Q: What does r2SCAN+rVV10 give for W3Se4 (space group R-3)?
A: The density ρ is 9.66 g cm⁻³, the crystal binding energy relative to isolated atoms is 5.51 eV per atom and the density of states at the Fermi level is 0.544 per eV per atom.

Q: What does r2SCAN give for Sc2Hf3CO2 (space group #194)?
A: The net magnetization is 0.00 Bohr magnetons per atom.

Task: estimate the r2SCAN result for a neutral missing oxygen atom (VO) in double perovskite La2NiOsO6.
Answer: change in net magnetic moment per vacancy 0.00 μ_B

Q: What does r2SCAN give for MnScHf3N5 (space group #160)?
A: The average volume per atom is 11.5 A^3/atom.